Simulation summary

Calculations on α-Ga2O3 (R-3c) with Ta on 6.25% of the Ga sites (2.6×10²¹ cm⁻³) (periodic array of neutral dopants, at the undoped r2SCAN lattice, no spin-orbit coupling) with LAK on r2SCAN geometries (remark: not checked against measurements; dopant states pin the Fermi level, so the carrier count is an estimate) yield a mean energy of the second-lowest minority-spin Ta d level in the conduction band (above the valence band edge) of 7.10 eV, a bottom of the second-lowest minority-spin Ta d level in the conduction band (above the valence band edge) of 6.82 eV, a top of the second-lowest minority-spin Ta d level in the conduction band (above the valence band edge) of 7.52 eV, a filling of the second-lowest minority-spin Ta d level in the conduction band of 0.0 % and a share on Ta of the second-lowest minority-spin Ta d level in the conduction band of 54 %.